DFT results

MeCpH adsorbed on Ru(0001), MeCpH: 1-methylcyclopentadiene / rev-vdW-DF2 (remark: this method missed its lab check) / adsorption energy (negative if bound): -2.40 eV / formation energy (against CH4(g) and H2(g)): 4.07 eV
*CO2 → *CO + *O on t-WSi2(112) (tetragonal phase, Si-terminated) / harmonic transition-state theory on RPBE//rev-vdW-DF2 / log10 of the forward rate constant in s⁻¹ (200 °C): 7.6 / log10 of the forward rate constant in s⁻¹ (300 °C): 8.8 / log10 of the forward rate constant in s⁻¹ (400 °C): 9.6 / log10 of the reaction probability per collision from the gas (300 °C): -5.9
pristine RuAl (110) facet, surface Ru atom (bonded to 6 Al and 4 Ru, and to O of the adsorbate; level with the adsorbate-free surface's top heavy atom; one of 4 alike) beside reacted H2O2 (split into 2 × OH (on Al and Ru)), coverage 1.00 per nm² / RPBE ΔSCF on r2SCAN+rVV10 geometries (remark: its lab check passed, but had no case like this; other products may be lower) / core-level Ru 3d5/2 binding-energy shift (relative to the substrate's own line): -0.03 eV
substrate-free Hf0.5Zr0.5O2 film with a thickness of 3 cation layers, cut parallel to the (001) plane of the polar Pca21 crystal, polar axis c, Hf and Zr in alternate planes, with 1 × (F⁻ added on the positive face and O replaced by F on the negative face) per 26 Å² cell / one-shot HSE06 on r2SCAN+rVV10 orbitals and geometries (remark: not checked against measurements; the k-mesh can miss a band edge) / electron affinity (from the bulk band edge, polarization's positive face): 1.75 eV / electron affinity (from the bulk band edge, polarization's negative face): 3.08 eV
thermal ALD of TiSi2 on Si-terminated C54-TiSi2(111) from TiI4, then SiH2I2, doses: 10 Pa for 2 s then 100 Pa for 10 s, with 5 s purges / a mean-field microkinetic model on rev-vdW-DF2 (worse than guessing on published processes) (remark: this model missed its lab check; saturation is unsure, as dense layers rebuild the surface; no growth of TiSi2; that may be false, as this functional puts deposition too far uphill) / net Si growth per cycle (400 °C): -0.038 atoms/nm² / net Ti growth per cycle (400 °C): -0.019 atoms/nm²
gaseous OsH⁻, triplet, anion of: osmium monohydride / PBE0-D3(BJ)//ωB97X-D3(BJ) (remark: the singlet is spin-contaminated, so the true gap is probably about twice this; a ground state's spin is unsure) / electronic energy of the singlet relative to the triplet: 0.41 eV
substrate-free ZrO2 film with a thickness of 5 cation layers, cut parallel to the (111) plane of the polar Pca21 crystal, polar axis c, with 6 H2O taken up on each face per 46 Å² cell / r2SCAN+rVV10 (remark: not checked against measurements) / mean cation Bader charge in cation layer 1 (counted from the polarization's positive face): 2.69 e / mean cation Bader charge in cation layer 2 (counted from the polarization's positive face): 2.68 e / mean cation Bader charge in cation layer 3 (counted from the polarization's positive face): 2.68 e / mean cation Bader charge in cation layer 4 (counted from the polarization's positive face): 2.68 e / mean cation Bader charge in cation layer 5 (counted from the polarization's positive face): 2.69 e
niobium disilicide (P6_222), native Si interstitial (Si_i) / LAK + defect scattering theory (remark: not checked against measurements; another form has nearly the same energy) / residual resistivity in the dilute limit (averaged over directions): 50.6 μΩ cm per at.%